Simulation summary

Within r²SCAN, Ni6Pt2Fe6CoMn in Cm, #8 is found to have a density of electronic states g(E) within roughly 0.4 eV on either side of the Fermi level of 0.786 states/eV per atom, a spin polarization around the Fermi energy of -63.50 %, a maximum site-projected spin moment of 3.702 Bohr magnetons and an alloy formation enthalpy from the Cm parent compounds MnFe3PtNi3 and CoFe3PtNi3 of -3.632 meV/atom.
Within PBEsol, Sn3P2Se6 in P-3, #147 is found to have an elastic modulus C44 of 17.96 GPa, an isotropic Poisson ratio (VRH) of 0.381, a polycrystalline longitudinal sound velocity of 3.159 km/s, a transverse elastic wave velocity in the polycrystal of 1.387 km/s and a θ_D from the mean sound velocity of 156.5 K.
Within rVV10, gold incorporated on the tantalum sublattice (Au_Ta) in TaS2 in R-3m, #166 (1/8 substitution) is found to have a ΔE_sub of 4.07 eV.
TlBaSb (10-10) in P63mc, #186 (thickness t = 12.6 Å) was studied in HSE06, where its electron affinity (EA) equals 2.71 eV.
Au8Nb3Ta in Immm, #71 was studied in r²SCAN, where its bulk elastic modulus equals 199 GPa.
Within HSE06, RhLiSe2 (10-10) in P-3m1, #164 (thickness t = 6.5 Å) is found to have a calculated E_g (direct) of 1.017 eV.
Within WC, TiS in P-6m2, #187 is found to have a density of electronic states g(E) within roughly 0.4 eV on either side of the Fermi level of 0.351 states/eV per atom.
Nb2Ca2O7 (110) in C2/m, #12 (thickness t = 16.4 Å) was studied in HSE06, where its surface energy σ equals 0.69 J/m^2.